First-principles data

Ga-for-As substitution near the interface of pseudomorphic In0.5Ga0.5As on InP(001), 3.8 Å from interface 1 on the In0.5Ga0.5As side, at a site with 2 Ga and 2 In nearest neighbours
functional: r2SCAN
remark: one site in one model; one charge is only metastable; the same calculation in HSE06 missed its lab check
trap energy E_T − E_V for the +1/0 transition, with respect to the In0.5Ga0.5As valence band: -0.17 eV
trap energy E_T − E_V for the 0/-1 transition, with respect to the In0.5Ga0.5As valence band: 0.21 eV
trap energy E_T − E_V for the -1/-2 transition, with respect to the In0.5Ga0.5As valence band: 0.55 eV

vacant O site near the boundary between Al2O3 and In0.5Ga0.5As(110), 2.5 Å into the amorphous Al2O3 from interface 2, the lower (110) face of In0.5Ga0.5As against Al2O3, at a site bonded to 3 Al
functional: TASK
remark: one site in one model; one charge is only metastable; not converged with the cell's size; the same calculation in HSE06 missed its lab check
trap energy E_T − E_V for the +1/0 transition, with respect to the In0.5Ga0.5As valence band: -0.57 eV